CdBeSiSe4 (space group I-4) by r²SCAN+rVV10 => enthalpy of formation -0.62 eV per atom